Computed values

harmonic transition-state theory on RPBE//rev-vdW-DF2 gives SiFI₃(ads) → SiI₃(ads) + F(ads) on Si-terminated Mo₅Si₃(110) (remark: the path may rise further; only an estimate, as no saddle converged; further bonds break past the saddle) a log10 of the reverse rate constant in s⁻¹ at 300 °C, per site at unit coverages of 7.0 and a log10 of the reactive sticking probability at 300 °C of -9.5.

harmonic transition-state theory on rev-vdW-DF2 gives the reaction Cu(dmap)2* → Cu(dmap)* + dmap* on Al/Cu-terminated θ-CuAl2(101) (dmap: 1-dimethylamino-2-propoxide) (remark: this method missed its lab check on barriers; it probably has a faster way to split) a log10 of the reverse rate constant in s⁻¹ at 300 °C, per site at unit coverages of -1.1 and a log10 of the reactive sticking probability at 300 °C of 0.0.

harmonic transition-state theory on r2SCAN+rVV10//rev-vdW-DF2 predicts that the reaction MoCp2Cl2* + Al(CH3)3* → MoCp2Cl* + Al(CH3)3Cl* on Mo(110) (remark: the same calculation in rev-vdW-DF2 missed its lab check on barriers; a pose with a barely broken bond is lower; an adsorbate's ring lies on the surface, and has nearly left its metal; the barrier may be far too high, as the path may not begin at the reactant's lowest pose; only an estimate, as no saddle converged) has a log10 of the reverse rate constant in s⁻¹ at 300 °C, per site at unit coverages of -11.7.

harmonic transition-state theory on r2SCAN+rVV10//rev-vdW-DF2 gives the reaction Si3H8* → SiH3SiH2* + SiH3* on Si-terminated MnP-type RhSi(011) (axes b < a < c) precovered with 4.4 CH2CHCH2 per nm² (1.58 nm² cell) (remark: the same calculation in rev-vdW-DF2 missed its lab check on clean surfaces' barriers; the layer rearranges into a higher form than its reference, and a lower one may exist; no saddle, and the path may rise further) a log10 of the reverse rate constant in s⁻¹ at 300 °C, per site at unit coverages of -20.9.

harmonic transition-state theory on RPBE//rev-vdW-DF2 gives SiH(ads) → H(ads) + Si(ads) on Ru(0001) at 11.8 nm⁻² F precoverage (lateral cell area: 1.02 nm²) (remark: only an estimate, as no saddle converged) a log10 of the reverse rate constant in s⁻¹ at 300 °C, per site at unit coverages of 5.6.

harmonic transition-state theory on optB88-vdW//rev-vdW-DF2 gives the reaction Hf(CH3OH)(MeCp)2N* → Hf(MeCp)2N* + CH3OH* on Hf/N-terminated HfN(100) (remark: the same calculation in rev-vdW-DF2 missed its lab check on barriers; an adsorbate's ring lies on the surface, and has nearly left its metal) a log10 of the reverse rate constant in s⁻¹ at 300 °C, per site at unit coverages of 7.2.

harmonic transition-state theory on RPBE//rev-vdW-DF2 gives dissociation of adsorbed Si₃H₈ into SiH₃SiHSiH₃* and H* on Si-terminated WSi₂(112) (tetragonal phase) bearing 4.8 CH₃ per nm² (lateral cell area: 1.24 nm²) (remark: the layer rearranges into a higher form than its reference, and a lower one may exist; the barrier may be too high, as the path starts above the reactants' lowest state; the surface itself rearranges) a log10 of the reverse rate constant in s⁻¹ at 300 °C, per site at unit coverages of 2.7.

harmonic transition-state theory on optB88-vdW//rev-vdW-DF2 gives the reaction TiCp2* + H* → Ti(Cp)* + CpH* on Si-terminated TiSi(210) (axes b < c < a) (remark: the same calculation in rev-vdW-DF2 missed its lab check on barriers; the path may rise further; only an estimate, as no saddle converged) a log10 of the reverse rate constant in s⁻¹ at 300 °C, per site at unit coverages of 4.0.

harmonic transition-state theory on rev-vdW-DF2 predicts that the reaction hfac* + NH3* → Hhfac* + NH2* on Rh(100) (Hhfac: hexafluoroacetylacetone (enol), hfac: hexafluoroacetylacetonate) (remark: this method missed its lab check on barriers) has a log10 of the reverse rate constant in s⁻¹ at 300 °C, per site at unit coverages of 5.8.

harmonic transition-state theory on optB88-vdW//rev-vdW-DF2 gives SiH₂I₂* → SiHI₂* + H* on Ni/Si-terminated NiSi(111) with 0.6 iPr-dad per nm² (1.54 nm² cell, iPr-dad: 1,4-diisopropyl-1,4-diazabutadiene) (remark: the same calculation in rev-vdW-DF2 missed its lab check on clean surfaces' barriers; a lower path, on which other bonds change too, may exist; further bonds break past the saddle) a log10 of the reverse rate constant in s⁻¹ at 300 °C, per site at unit coverages of 1.2 and a log10 of the reactive sticking coefficient at 300 °C, neglecting site blocking by the layer of 0.0.

harmonic transition-state theory on RPBE//rev-vdW-DF2 gives the reaction Mo((CH3)3CNH)((CH3)3CN)(NH2)* → Mo((CH3)3CNH2)((CH3)3CN)(NH)* on Mo/N-terminated β-Mo2N(001) a log10(k_rev/s⁻¹) at 300 °C of 8.6.

harmonic transition-state theory on r2SCAN+rVV10//rev-vdW-DF2 gives the surface step Si₃H₈* + Br* → SiH₃SiH₂SiH₂* + HBr* on the Mo/Si-terminated (110) surface of tetragonal MoSi₂ (remark: the same calculation in rev-vdW-DF2 missed its lab check on barriers; a bond is so stretched that an adsorbate may be little more than its pieces) a log10 of the reverse rate constant in s⁻¹ at 300 °C, per site at unit coverages of 11.0.